First-principles data

- Bi1 Ga1 H1 Rb1 in P3m1, no. 156: r2SCAN+rVV10 E(VB) − E(VB−1) 0.00 eV
- K2 O7 Si2 Zr1 in P2<sub>1</sub>/c, no. 14: r²SCAN E(VB) − E(VB−1) 0.00 eV
- BiIn2GaSe6 in C2/c: r2SCAN+rVV10 E(VB) − E(VB−1) 0.00 eV
- Al1 Ca1 O1 P1 in Pmc2<sub>1</sub>, no. 26: r²SCAN E(VB) − E(VB−1) 0.17 eV
- C3 Cd1 K1 N3 O3 in Pnma, no. 62: r²SCAN E(VB) − E(VB−1) 0.00 eV
- Ba3 Dy1 O6 Rh1 in R-3c, no. 167: r²SCAN E(VB) − E(VB−1) 0.00 eV
- C2H6TeI2 in C2/c: r2SCAN+rVV10 E(VB) − E(VB−1) 0.23 eV
- AcWO4F in C2/m: r²SCAN E(VB) − E(VB−1) 0.09 eV
- C14H12Br2HgN2O4 in C2/c: r2SCAN+rVV10 E(VB) − E(VB−1) 0.00 eV
- ordered Cs<sub>0.5</sub>Rb<sub>1.5</sub>S in P-4m2, no. 115: r2SCAN+rVV10 E(VB) − E(VB−1) 0.01 eV
- F6 In1 Li1 Sn1 in P-31c, no. 163: r²SCAN E(VB) − E(VB−1) 0.41 eV
- F10 I6 Rb6 Sn5 in C2/m, no. 12: r2SCAN+rVV10 E(VB) − E(VB−1) 0.48 eV
- NaHg2O2Cl in P6222: r²SCAN E(VB) − E(VB−1) 0.00 eV
- CsKAuP in P21/m: r2SCAN+rVV10 E(VB) − E(VB−1) 0.71 eV
- Ag1 Br4 K1 Li2 in I-42m, no. 121: r2SCAN+rVV10 E(VB) − E(VB−1) 0.00 eV
- SrBiSbO6 in P-31c: r²SCAN E(VB) − E(VB−1) 0.00 eV
- F4 K1 Rb2 Tl1 in P2/m, no. 10: r²SCAN E(VB) − E(VB−1) 1.58 eV
- Ba1 F9 Mg2 Rb3 in P-3m1, no. 164: r²SCAN E(VB) − E(VB−1) 0.00 eV
- SrLa2SnO6 in R-3: r²SCAN E(VB) − E(VB−1) 0.32 eV
- Ca2 Cs3 O6 Pa1 in C2/m, no. 12: r²SCAN E(VB) − E(VB−1) 0.01 eV
- As1 S1 Se1 in P2<sub>1</sub>, no. 4: r2SCAN+rVV10 E(VB) − E(VB−1) 0.00 eV
- Li3Tb2TmSe6 in C2/m: r²SCAN E(VB) − E(VB−1) 0.01 eV
- Ag2 Ba1 Se2 in I4/mmm, no. 139: r2SCAN+rVV10 E(VB) − E(VB−1) 0.12 eV
- Br4 K2 O2 Os1 in I4/mmm, no. 139: r2SCAN+rVV10 E(VB) − E(VB−1) 0.88 eV